First-principles data

Compound	System	Functional	Remark	Result
4H-SiC	Au_Si center, ground-state configuration in each charge state	HSE06	not checked against measurements	minimum principal component of the elastic dipole tensor, charge state -1, Fermi level at the valence band maximum (positive for expansion) 8.9 eV; elastic dipole tensor, middle principal component, q = -1, EF at VBM, positive if the defect expands the lattice 8.9 eV; largest elastic dipole eigenvalue at charge -1, Fermi energy at the valence-band maximum (positive if the lattice expands) 22.6 eV
interstitial hydrogen near the interface between amorphous Al2O3 and the underlying amorphous InGaZn4O7	z = 1.2 Å into a-InGaZn4O7 (z = 0 at interface 1), nearest bonded atoms 1 O at q = +1 and 1 In at q = -1	HISS	one site in one model; shallow levels aren't counted; its depth differs with its charge	charge state stable throughout the band gap of amorphous InGaZn4O7 1 e